Computed values

Calculations on trigonal Sc2CuGaO5 (space group P3m1, #156) with TPSSh (remark: doubtful: the run may have ended in a false, metastable or unconverged electronic or spin state) yield a calculated min. direct gap of 0.273 eV.
Calculations on orthorhombic Ag3PSe4 (space group Pmn21, #31) (ε_biax = +3% in the (001) plane) with HSE12 yield a calculated min. direct gap of 1.833 eV.
Calculations on trigonal RaAs2O6 (space group P-31m, #162) with hybrid DFT (HSE06) yield a calculated min. direct gap of 5.529 eV.
Calculations on monoclinic Ba2SnTe3 (space group C2/c, #15) (under 1.5 GPa) with hybrid DFT (HSE06) yield a calculated min. direct gap of 2.160 eV.
With DFT (LDA), we obtain for scheelite-type NaO4I (space group I41/a) (-0.5% biaxial strain in the (001) plane) a calculated min. direct gap of 1.239 eV.
With hybrid DFT (HSE06), we obtain for stannite-type Cu2CdGeTe4 (+2.4% (001) biaxial strain, out-of-plane dimension fixed) a calculated min. direct gap of 0.591 eV, a strain-induced change in total energy of 10.52 meV/atom and an average in-plane stress (tensile positive) of 2.339 GPa.
With HSEsol, we obtain for trigonal CsK5P2 (space group P3m1, #156) a calculated min. direct gap of 0.929 eV.
Calculations on cubic BeZrIrAl (space group F-43m, #216) with WC yield a calculated min. direct gap of 1.163 eV.
With DD-RSH-CAM, we obtain for monoclinic O2ClF (space group Cc, #9) a calculated min. direct gap of 9.488 eV.
Calculations on vacancy-ordered double perovskite Rb2SeBr6 (space group Fm-3m, #225) (under 2 GPa) with r2SCAN0 yield a calculated min. direct gap of 3.480 eV.
Calculations on Cd2Zn3S2Se3 (space group Imm2) with hybrid DFT (HSE06) yield a calculated min. direct gap of 1.969 eV.
With GW (G₀W₀@r2SCAN), we obtain for W3MoO12 (space group I4mm) (+1.2% uniaxial strain along [100]) a calculated min. direct gap of 1.053 eV and a 50th-percentile optical transition energy of 5.195 eV.